{"formula": "wurtzite AlN", "case": "B–C defect pair (B_Al–C_N), Cs geometry, charge q = -1", "xc": "RPBE at r²SCAN's lattice", "boron–carbon bond distance in the defect center [angstrom]": 1.633}